{"formula": "gaseous FeH2(CO)2", "case": "name: dicarbonyldihydridoiron", "xc": "ωB97M-V//ωB97X-D3(BJ)", "remark": "not checked against measurements", "IE_v [eV]": 8.97, "adiabatic IE with rearrangement upon ionization [eV]": 6.57, "EA_v [eV]": 1.05}
{"formula": "ceria (CeO2)", "sg": "Fm-3m", "case": "interstitial H", "xc": "r2SCAN with HSE06 band edges + a polaron self-interaction correction", "remark": "a charge may not be stable; not checked against measurements", "ZPL energy for hole capture by the 0 charge state [eV]": 3.11, "relaxation energy for hole capture in charge state 0 [eV]": 0.51, "average phonon energy ⟨ħω⟩ for hole trapping at a defect of charge 0 [meV]": 64, "lower bound on the Huang–Rhys factor S for hole capture in charge state 0": 8.0, "classical barrier height E_b for nonradiative h⁺ capture at q = 0 [eV]": 3.30, "emission bandwidth at room temperature for hole capture by a center of charge 0 [eV]": 0.46}